- Ni2Si [No. 189], As-on-Si substitution (As_{Si}) (11-fold site), 1/9 substitution: r²SCAN (remark: doubtful: the average over energy may be far from the value at the Fermi level itself, and can even change the other way) N(E) within ~0.4 eV of EF 0.313 states/eV per atom
- Sc4Ge2Sb [No. 122], Al-on-Ge substitution (Al_{Ge}), 1/8 substitution: HSE N(E) within ~0.4 eV of EF 0.614 states/eV per atom
- YAlSi [No. 157], neutral antisite Si on the Al sublattice (Si_{Al}), 54-atom host supercell: r²SCAN N(E) within ~0.4 eV of EF 0.384 states/eV per atom
- YPtP [P-6m2], Hf substituting for Y, 1 in 12: HSE N(E) within ~0.4 eV of EF 0.278 states/eV per atom
- SrMg5In2 [No. 71]: r2SCAN+D3(BJ) N(E) within ~0.4 eV of EF 0.355 states/eV per atom
- Ti4Al [No. 15], Tl-on-Al substitution (Tl_{Al}), 1/6 substitution: HSE (remark: doubtful: the average over energy may be far from the value at the Fermi level itself, and can even change the other way) N(E) within ~0.4 eV of EF 0.776 states/eV per atom
- ZrNi2Si2 [No. 139]: HSE03 N(E) within ~0.4 eV of EF 0.420 states/eV per atom
- Nb2MoCN2 [No. 156], Hf-on-Nb substitution (Hf_{Nb}) (next to 3 C and 3 N), 1/8 substitution: r²SCAN N(E) within ~0.4 eV of EF 0.247 states/eV per atom
- TiFeO4 [No. 119], Os-on-Fe substitution (Os_{Fe}), 1/5 substitution: mBEEF (remark: doubtful) N(E) within ~0.4 eV of EF 0.190 states/eV per atom, spin polarization around the Fermi energy -18.73 %, M_tot per cell 16 μB, largest local spin magnetic moment μ_spin 3.768 μB
- CaCu2In [No. 51]: GGA-PBEsol N(E) within ~0.4 eV of EF 0.400 states/eV per atom
- MgRu6As4 [No. 187], Fe-on-Ru substitution (Fe_{Ru}) (4-fold site), 1/18 substitution: GGA-PBEsol N(E) within ~0.4 eV of EF 0.693 states/eV per atom
- B1 TiO: MS0 N(E) within ~0.4 eV of EF 0.639 states/eV per atom